Sc2PBr3 (space group P4/mmm, no. 123)
functional: DFT (LDA)
elastic constant C33: 197.8 GPa
elastic constant C44: 19.92 GPa

In2CuO4 (space group Fd-3m, no. 227)
functional: DFT-PBE
lattice constant a: 9.041 Å

CdH2O2 (space group P-3m1, no. 164), 2D sheet, number of layers: 1
functional: optB88-vdW
ionization potential: 4.7 eV

ordered Hf0.5Ti0.5Si (space group P2_1/m, no. 11), Al substitutional on Si (next to 4 Hf, 2 Si and 3 Ti), doped with 12.5% aluminum
functional: DFT (LDA)
density of states within about 0.4 eV of the Fermi level: 0.409 states/eV per atom